DFT results

4H-silicon carbide, Mg(C), 4H, C(k) site, q = +4, off-center Mg (vacancy-interstitial-like), no phonon-carrier scattering, orientational average
functional: HSE06 (partly with r2SCAN force constants) + T-matrix and Boltzmann transport
remark: the same calculation in r2SCAN missed its lab check on dopants that give free carriers; the defect's scattering is probably a little low; rough, as it's largely extrapolated to long waves; from a small supercell, whose images affect the defect strongly; rough, as an atom is too loosely held to be harmonic
lattice thermal conductivity at 300 K (1e21 defects/cm³): 36.5 W/(m K)